Simulation summary

O vacancy near the interface of SiO2 on Si3N4 (model 2), 1.3 Å into the amorphous SiO2 from interface 1, at a site bonded to 2 Si
functional: r²SCAN
remark: one site in one model; shallow levels aren't counted; includes a wider rearrangement of the stack
stable defect charge at EF − EV = 0, with EV that of a-Si3N4: 0.00 e
thermodynamically stable charge state for EF at the a-Si3N4 CBM: -2 e

interstitial H near the interface of amorphous Al2O3 on amorphous Si3N4, 3.8 Å into the amorphous Si3N4 from interface 2, bonded to 1 N at charge +1, bonded to 1 Si at charge -1
functional: HSE
remark: one site in one model; shallow levels aren't counted; its depth differs with its charge
stable defect charge at EF − EV = 0, with EV that of a-Si3N4: 1 e
thermodynamically stable charge state for EF at the a-Si3N4 CBM: -1 e